Simulation summary

Formula & System & Functional & Remark & Uncorrected E$_{form}$ of the added H (reference H$_2$, 0 K) [eV] \\
\hline
a shorted capacitor of polar (Pca21) Hf0.5Zr0.5O2 (001) between W(110) electrodes & 8 cation planes thick, ordered alloy, bcc W strained to fit the film, abrupt single-domain model, polarization counted from cubic fluorite, polarized from bottom to top, with one added H atom between cation planes 4 and 5 from the bottom, one per 79 Å², neutral cell & LDA on r²SCAN+rVV10 geometries & not checked against measurements & 0.68 \\